Computed values

* 2H-WS2 (P63/mmc), Mo on W's site next to a vacancy of S, 2H polytype, at the measured lattice, charge 0, atom: Mo with 5 S at 2.37 to 2.40 Å and 2 W at 3.03 Å, part of the defect: r²SCAN ΔSCF (remark: such values missed their lab check, which had only other elements) Mo 3d core-level binding energy shift relative to substitutional Mo on the W site in charge state 0 -0.10 eV, initial-state component of the Mo 3d XPS chemical shift, referenced to molybdenum substituting for tungsten in the 0 charge state -0.02 eV, final-state screening term in ΔE_B(Mo 3d) relative to Mo_W(q = 0) -0.08 eV
* amorphous SiO2 on single-layer MoS2, Mo atom (bonded to 1 F at 2.19 Å and 5 S at 2.37 to 2.38 Å; bonded to the added F; 3.0 Å into the monolayer MoS2 from the other interface) at an S vacancy with added 2 F (charge +2; 1.2 Å into the monolayer MoS2 from the interface) in a stack: r²SCAN ΔSCF on HSE06+D3(BJ) geometries (remark: atoms' shifts narrowly missed their lab check; one small model of the interface) Mo 3d core-level shift (CLS) referenced to the same atom in the defect-free cell 1.17 eV
* Mo(110)/m-HfO2(010)/Mo(110) stack with 5.6 extra O atoms per nm², Mo atom (bonded to 2 O at 2.06 to 2.09 Å and 9 Mo at 2.64 to 3.48 Å; bonded to the added O; in the electrode's outer plane) at interstitial O (1.5 Å outside the electrode's outer plane) in a stack: LAK ΔSCF on r²SCAN geometries (remark: atoms' shifts narrowly missed their lab check; one small model of the interface) Mo 3d core-level shift (CLS) referenced to the same atom in the defect-free cell 0.29 eV